First-principles data

Q: What does B2GP-PLYP-D3(BJ)//ωB97X-D3(BJ) give for the gas-phase dissociative ionization e⁻ + BH2(NMe3) → BH2⁺ + NMe3 + 2 e⁻ (remark: not checked against measurements)?
A: The thermochemical threshold energy at 0 K is 9.83 eV.

Task: estimate the r2SCAN-D4//ωB97X-D3(BJ) result for vapor-phase SiH2 insertion into a bond of SiH(CH3)3 producing CH3Si(CH3)2SiH3 (remark: the same calculation in ωB97M-V missed its lab check on activation energies; a lower saddle may exist).
Answer: activation enthalpy at 298 K (from separated reactants, singlet path) -93.7 kJ/mol

Task: estimate the r2SCAN+rVV10 result for a gain peak (mostly the symmetric Si-H stretch of SiH3 bonded to Ge) in the infrared difference spectrum (after less before, reacting groups only, field normal to the surface, 20 cm-1 line width) of the step SiH3Cl(g) → SiH3* + Cl* (at neighbouring atoms of two dimers in one row (bare Ge and bare Ge)) on otherwise hydrogen-saturated 2×1 silicon (001) surface (2.4 nm² cell) (remark: the product may have lower forms).
Answer: harmonic wavenumber 2207 cm-1

Task: estimate the a mean-field microkinetic model on r2SCAN+rVV10//rev-vdW-DF2 (worse than guessing on published processes) result for thermal (plasma-free) ALD of Mo on Mo(110), Mo(C6H6)2 + CH3CH2OH chemistry (doses: 10 Pa for 2 s then 100 Pa for 10 s, with 5 s purges) (remark: this model missed its lab check; the model has no sink for the precursor's carbon, so any that stays limits growth; no growth of Mo, with solid C favoured; that may be false, as this functional puts deposition too far uphill).
Answer: net Mo growth per cycle (200 °C) 0.00 atoms/nm² and net Mo growth per cycle (300 °C) 0.00 atoms/nm²

Q: What does HSE06-D3(BJ)//r2SCAN+rVV10 give for bis(cyclopentadienyl)dimethylhafnium adsorbed on a full inhibitor layer of butylphosphonic acid (bound by BuPO3H2 + OH* → PC4H10O3* + H2O; 3.4 per nm²) on amorphous SiO2 surface bearing 4.1 OH groups per nm² (1.45 nm² cell) (remark: not checked against measurements; one patch of a glass that a learned potential made; the slab has a lower form)?
A: The molecular adsorption energy (negative if bound) is -0.85 eV.

Task: estimate the PBE0-D3(BJ)//ωB97X-D3(BJ) result for gaseous Sn(CH2tBu)Cl3 (name: trichloro(neopentyl)tin) (remark: not checked against measurements).
Answer: vertical ionization energy 10.11 eV, vertical electron affinity 0.36 eV, adiabatic electron affinity 1.72 eV and anion vertical detachment energy 3.18 eV

Q: What does PBE0-D3(BJ)//ωB97X-D3(BJ) give for the gas-phase dissociative ionization e⁻ + Se(SiMe3)2 → Se(SiMe3)⁺ + SiMe3 + 2 e⁻ (remark: not checked against measurements)?
A: The thermochemical threshold energy at 0 K is 11.86 eV.

Task: estimate the rev-vdW-DF2 result for a pseudomorphic Pd film on Ti(0001) (remark: the same calculation in r2SCAN+rVV10 missed its lab check on wetting; the slab's magnetism may be an artefact).
Answer: energy per atom to add monolayer 1 from the unstrained bulk metal (negative if it wets) -1.25 eV, energy per atom to add monolayer 2 from the unstrained bulk metal 0.29 eV, energy per atom to add monolayer 3 from the unstrained bulk metal 0.12 eV, change in surface energy from the first monolayer, against the bulk metal -2.71 J/m², binding energy per atom of the first monolayer against free atoms (positive if bound) 5.27 eV and energy per atom to bury the first monolayer under the substrate's top layer 0.55 eV

Q: What does rev-vdW-DF2 give for the reaction MoF6(g) + 7/6 Si3H8(g) → MoSi2(s) + 3/2 SiF4(g) + 14/3 H2(g) (remark: this method missed its lab check, putting depositions too far uphill)?
A: The electronic reaction energy is -8.29 eV, the reaction free energy with each gas at 1 bar (200 °C) is -10.23 eV, the reaction free energy with each gas at 1 bar (300 °C) is -10.59 eV and the reaction free energy with each gas at 1 bar (400 °C) is -10.96 eV.

Task: estimate the harmonic transition-state theory on rev-vdW-DF2 result for the dissociation of Ru(C6H6)(chd)* into Ru(C6H6)* and chd* on Ru(0001) (chd: 1,3-cyclohexadiene) (remark: this method missed its lab check on barriers; the path may rise further; only an estimate, as no saddle converged).
Answer: log10 of the forward rate constant in s⁻¹ (200 °C) -1.3, log10 of the forward rate constant in s⁻¹ (300 °C) 1.2, log10 of the forward rate constant in s⁻¹ (400 °C) 2.9, log10 of the backward rate constant in s⁻¹ (300 °C, per site at unit coverages) -18.9 and log10 of the reaction probability per collision from the gas (300 °C) -1.0

Q: What does r2SCAN+rVV10 give for Na adatom on pristine freestanding monolayer h-BN (remark: not checked against measurements)?
A: The barrier to pass through the sheet from where it lands is 9.31 eV.

Task: estimate the a collision-limit estimate on PBE0-D3(BJ) with Lindemann falloff result for the gas-phase reaction Al(CH3CH(CH3)O)I2 → AlI2 + CH3CH(CH3)O (remark: not checked against measurements).
Answer: log10 of an upper bound on the rate constant in s⁻¹ (300 °C, in 100 Pa of N2) -19.9

Q: What does HSE06+rVV10 on r2SCAN+rVV10 geometries give for a single Re adatom on freestanding graphene with a six-atom vacancy where one complete ring is removed (remark: the same calculation in r2SCAN+rVV10 missed its lab check)?
A: The energy relative to an adatom on the pristine sheet (at its deepest site) is -8.23 eV.

Q: What does DD-PBE0 on HSE06 geometries give for a vacancy on the Al sublattice in α-aluminum(III) oxide (R-3c, rhombohedral) (charge +3, spin 2, about C1 symmetry) (remark: a lower, rearranged state exists; the state is in doubt; the ground state is unsure)?
A: The net spin on all the Al atoms is -0.07 electrons and the net spin on all the O atoms is 4.07 electrons.

Q: What does PBEsol on r2SCAN geometries give for amorphous Ta50Si20N30 with one added Mo atom (relaxed from the largest voids, mean over sites) (remark: the same calculation in r2SCAN missed its lab check; a learned potential made the glass; the glass settled further at some sites; a lower path may be missing; single hops understate the barrier to diffusion)?
A: The barrier of the easiest single hop is 2.03 eV and the solution energy at the easiest hop's saddle (against bulk Mo) is 2.13 eV.

Q: What does rev-vdW-DF2 give for CH3C(CH)OH(a) → CH3C(CH)O(a) + H(a) on NiSi(111)-Ni/Si (remark: not checked against measurements)?
A: The reaction energy (each species adsorbed separately) is -1.20 eV.

Q: What does r2SCAN+rVV10//rev-vdW-DF2 give for CH3CHCHCH2 on Ir(111) (remark: the same calculation in rev-vdW-DF2 missed its lab check)?
A: The formation energy (against CH4(g) and H2(g)) is 2.19 eV.

Q: What does RPBE at r2SCAN's lattice give for Cl on C's site next to interstitial H in 4H-SiC (P63mc) (4H polytype, charge 0, Cs symmetry, local vibrational mode: the highest of 3, mainly a stretch of Si-H)?
A: The harmonic wavenumber is 2141 cm-1.

Task: estimate the r2SCAN+rVV10 result for a free-standing (010) film of 6 cation layers cut from polar orthorhombic (Pca21) ZrO2 (polar axis c, in-plane lattice relaxed, with areas as cut, bare) (remark: this method missed its lab check).
Answer: change from the bulk in the spacing between cation layers 1 and 2 (counted from the surface, mean of both faces) -3.6 %, change from the bulk in the spacing between cation layers 2 and 3 (counted from the surface, mean of both faces) 0.3 % and change from the bulk in the spacing between cation layers 3 and 4 (counted from the surface, mean of both faces) -0.9 %

Q: What does PBEsol on rescaled r2SCAN geometries give for C at an interstitial site in V (vanadium metal) (Im-3m, cubic) (under 1 bar each of CH4 and H2, if no compound forms) (remark: the same calculation in r2SCAN missed its lab check on heats of solution; run without spin, though r2SCAN would give the crystal moments; beyond the dilute limit, so only a formal value)?
A: The log10 of the solubility in C atoms per host atom (100 °C) is 7.3, the log10 of the solubility in C atoms per host atom (400 °C) is 6.5 and the log10 of the solubility in C atoms per host atom (800 °C) is 6.4.

Task: estimate the G₀W₀@r2SCAN + r2SCAN+rVV10 relaxation energies result for Rh replacing B in h-boron nitride (remark: less sure for a partly filled d or f shell; the host's gap may be too narrow; not converged with the cell's size; not checked against measurements).
Answer: transition level above valence band (+1/0) 1.69 eV, transition level above valence band (0/-1) 4.02 eV and transition level above valence band (-1/-2) 5.17 eV

Q: What does RPBE give for W substituting for Al at the Σ3 (111)[1-10] symmetric tilt grain boundary in RuAl with the CsCl structure (one solute atom per 0.62 nm²) (remark: not checked against measurements; the fracture surfaces are metastable)?
A: The Rice-Wang change in the work of separation per solute atom (negative if embrittling) (solute at its most stable site on either fracture surface) is -0.74 eV.

Task: estimate the HSE06-D3(BJ)//r2SCAN+rVV10 result for the reaction Al* + 3 F* + pyridine(g) → Al vacancy + AlF3(py)(g) (py = pyridine) at a top Al atom (originally bonded to 5 F) on α-AlF3 (11-20) surface (1.39 nm² cell) (remark: not checked against measurements).
Answer: overall reaction energy per atom removed 1.97 eV

Q: What does r2SCAN molecular dynamics give for one impact of a neutral 50 eV Ar atom on slab of Si0.5Ge0.5(100)-(2×1) with one Cl at each end of every surface dimer (incident along the normal, aimed at a point 0.1 Å from the middle of the widest gap between the top atoms, on a line that passes 1.85 Å from Ge 1.2 Å below the top and 0.23 Å from Ge 2.5 Å below the top, slab at 0 K, depths below the host's highest atom, negative above it) (remark: one trajectory, not a mean)?
A: The kinetic energy of the slab (at 0.8 fs) is 0.00 eV, the kinetic energy of the slab (at 5 fs) is 0.00 eV, the kinetic energy of the slab (at 9.2 fs) is 0.00 eV, the kinetic energy of the slab (at 13.4 fs) is 0.01 eV, the kinetic energy of the slab (at 17.6 fs) is 0.04 eV and the kinetic energy of the slab (at 21.9 fs) is 0.10 eV.

Task: estimate the HSE06+rVV10 on r2SCAN+rVV10 geometries result for one nickel atom on free-standing monolayer 1H-MoS2 with a vacancy of one molybdenum and all its six sulfur neighbours (remark: the same calculation in r2SCAN+rVV10 missed its lab check; the empty opening is metastable).
Answer: binding energy (at its deepest site, against the free atom, positive if bound) 4.86 eV and energy relative to an adatom on the pristine sheet (at its deepest site) -2.55 eV

Task: estimate the r2SCAN+rVV10 on r2SCAN geometries result for an extra Sr atom in amorphous Si3N4 (charge +2, Fermi level at mid-gap, mean over cells' lowest sites) (remark: not checked against measurements; a learned potential made the glass; the guest binds to a flaw of the glass in some cells).
Answer: solution energy (against bulk Sr) -1.53 eV and solution energy (against a free Sr atom) -3.51 eV

Task: estimate the r2SCAN+rVV10 result for H2O adsorbed on hydroxylated monoclinic HfO2(001), with 7.6 bridging OH per nm² (coverage 0.95 per nm², intact).
Answer: deformation energy of the surface 0.36 eV, deformation energy of the adsorbate 0.02 eV, interaction energy of the deformed adsorbate and surface -1.39 eV, nonlocal dispersion term of the adsorption energy -0.16 eV, zero-point energy change on adsorption 0.13 eV and highest harmonic wavenumber of the adsorbate 3633 cm-1

Q: What does HSE06 give for HfO2:Mn (6.25 cat%) in the monoclinic P21/c phase with compensating V_O on 3.12% of sites (stress-free, one quasi-random Hf30Mn2O62 cell) (remark: not checked against measurements)?
A: The mean optical permittivity is 4.20.

Task: estimate the ωB97M-V//ωB97X-D3(BJ) result for dissociative electron capture by gaseous TaHCl4 to give TaHCl3 + Cl⁻ (remark: not checked against measurements).
Answer: thermochemical threshold energy at 0 K 0.29 eV

Q: What does PBE0-D3(BJ)//ωB97X-D3(BJ) give for the gas-phase dissociative ionization e⁻ + Zn(SMe) → Zn + SMe⁺ + 2 e⁻ (remark: not checked against measurements)?
A: The thermochemical threshold energy at 0 K is 10.13 eV.

Task: estimate the r2SCAN+rVV10 result for h-BN-like Al0.67Sc0.33N with 2.08% Gd substitution on the cation sublattice, layers constrained to be planar (stress-free, one quasi-random Al31Sc16GdN48 cell).
Answer: effective coordination number of Al 4.6, mean bond length of Al 1.980 Å, effective coordination number of Sc 4.8, mean bond length of Sc 2.113 Å, effective coordination number of Gd 4.9 and mean bond length of Gd 2.243 Å

Task: estimate the HISS result for a Ga vacancy near the interface of pseudomorphic Al0.5Ga0.5N on GaN(0001) (6.0 Å into the Al0.5Ga0.5N from interface 2, the N face, (000-1), of GaN against Al0.5Ga0.5N, at a site bonded to 4 N) (remark: one site in one model; the same calculation in HSE06 missed its lab check).
Answer: transition level above valence band of GaN (0/-1) 1.46 eV and transition level above valence band of GaN (-1/-2) 1.99 eV